Calculated properties

tetragonal Pt2CuAl [I4/mmm], (100) face, 9.9 Å film by MACE-MPA-0 (machine-learned potential) => E_surf 1.64 J m-2
tetragonal InAl2As2Sb [I-4m2], point defect Si_As, 1 in 10 by PBEsol (remark: doubtful) => ΔE_sub 1.53 eV
TiBi4 [C2/c], (001) surface, 4.5 Å film by PBEsol => work function Φ 3.94 eV
triclinic Pt5Se9Te [P1], point defect Bi_Pt (site 5 of 5), 1 in 10 by rVV10 => ΔE_sub 1.23 eV
monoclinic K2TeBr4I2 [C2/m] by HISS => computed Eg^dir 2.954 eV
Zr2S3 [C2/m], (010) surface, 16.1 Å film by LDA (remark: doubtful: it includes the strain energy of another functional's geometry) => E_surf 0.89 J m-2
211 MAX phase Ta2AlC, point defect Be_Al, 25% Be by r2SCAN+SOC => density of states within about 0.4 eV of the Fermi energy 0.339 states/eV per atom
tetragonal In2GaAlTe4 [I-42m], (100) face, 8.3 Å film by HSE06 => E_vac − E_VBM 5.57 eV
tetragonal Nb2MoRu [P4/mmm] by r²SCAN => density of states within about 0.4 eV of the Fermi energy 0.486 states/eV per atom
tetragonal LaCr2P2 [I4/mmm] by rev-vdW-DF2 (remark: doubtful: it includes the strain energy of another functional's geometry) => formation enthalpy -0.81 eV/atom
orthorhombic InGaAl3P5 [Imm2] by LDA (remark: doubtful: it includes the strain energy of another functional's geometry) => formation enthalpy -0.50 eV/atom
hexagonal InGa3Te4 [P6_3mc] by DD-r2SCANH => computed largest eigenvalue gap in the neighborhood of the Fermi level 1.066 eV, computed electronic gap between occupied and empty levels 1.066 eV